Calculated properties

GGA-PBE run on Sn2SiGeSe4S4, sheet finished: mixing energy relative to isostructural Sn2SiGeSe8 and Sn2SiGeS8 sheets = -1.903 meV atom⁻¹
LDA run on ordered Sn0.5Si0.25Ge0.25Se1.5S0.5, freestanding sheet (remark: doubtful: it includes the strain energy of another functional's geometry) finished: mixing energy relative to isostructural Sn2SiGeSe8 and Sn2SiGeS8 sheets = 3.846 meV atom⁻¹